{"formula": "hydroxylated α-cristobalite SiO2(101) (single silanols, 4.9 OH/nm²)", "case": "reaction Y-O-H* + GaMe3 → Y-O-GaMe2* + CH4 (next cycle's ligand exchange; following O-H* + YCp3 → O-Y(C5H5)2* + CpH and then O-Y(C5H5)2* + H2O → O-Y(C5H5)(OH)* + CpH and then O-Y(C5H5)(OH)* + H2O → O-Y(OH)2* + CpH; the grafted Y is bonded to three O and one OH of the surface), cell area 1.63 nm²", "xc": "RPBE//r²SCAN+rVV10", "remark": "not checked against measurements; a surface group had already gained or lost an atom, unlike in the equation; the starting fragment isn't quite the equation's", "initial-state adsorption energy ΔE_ads (negative if energetically favourable) [eV]": -0.39, "reaction energy from separated reactants to separated products [eV]": -1.04, "relative energy of the adsorbed product state before desorption (separated reactants = 0) [eV]": -0.98, "desorption energy E_des of the gaseous product [eV]": -0.06}